## amorphous InGaZnO4, H atom (neighbours In at 1.81 Å (which has 4 O), In at 2.02 Å (5 O); nearest O at 2.61 and 2.71 Å) at interstitial H (charge -1; as H on metal; nearest metals In at 1.8 Å, In at 2.0 Å, Ga at 3.0 Å, Ga at 3.0 Å and In at 3.1 Å)
HSE06 on r²SCAN geometries results
remark: such values missed their lab check, which had only other elements; a learned potential made the glass; usually not the lowest form at this charge; includes a lasting rearrangement of the glass
²H quadrupole coupling constant C_Q: 0.057 MHz
electric field gradient asymmetry parameter: 0.36

## non-crystalline Ga-Zn oxide of metal composition Ga:Zn = 1:5, H atom (of a hydroxyl; nearest O at 0.972 and 2.16 Å; its O has Zn at 2.00 Å (which has 4 O), Zn at 2.11 Å (4 O), Zn at 2.14 Å (4 O)) at interstitial H (charge +1; as a hydroxyl; nearest metals Zn at 2.4 Å, Zn at 2.5 Å, Zn at 2.5 Å, Zn at 2.6 Å and Zn at 2.6 Å)
HSE06 on r²SCAN geometries results
remark: such values missed their lab check, which had only other elements; a learned potential made the glass
²H quadrupole coupling constant C_Q: 0.281 MHz
electric field gradient asymmetry parameter: 0.02

## a-InGaZnO (In:Ga:Zn = 2:1:1), H atom (of a hydroxyl; nearest O at 0.978 and 2.18 Å; its O has Zn at 2.06 Å (which has 4 O), In at 2.23 Å (5 O), In at 2.42 Å (6 O)) at interstitial H (charge +1; as a hydroxyl; nearest metals Zn at 2.5 Å, In at 2.7 Å, In at 2.8 Å, In at 3.2 Å and In at 3.2 Å)
HSE06 on r²SCAN geometries results
remark: such values missed their lab check, which had only other elements; a learned potential made the glass
²H quadrupole coupling constant C_Q: 0.260 MHz
electric field gradient asymmetry parameter: 0.04

## a-InGaZnO (In:Ga:Zn = 1:1:4), H atom (neighbours Ga at 1.59 Å (which has 3 O), In at 2.21 Å (5 O); nearest O at 2.54 and 2.57 Å) at interstitial H (charge -1; as H on metal; nearest metals Ga at 1.6 Å, In at 2.2 Å, Zn at 2.5 Å, In at 3.4 Å and Ga at 3.5 Å)
LAK on r²SCAN geometries results
remark: such values missed their lab check, which had only other elements; a learned potential made the glass; usually not the lowest form at this charge; includes a lasting rearrangement of the glass
²H quadrupole coupling constant C_Q: 0.081 MHz
electric field gradient asymmetry parameter: 0.07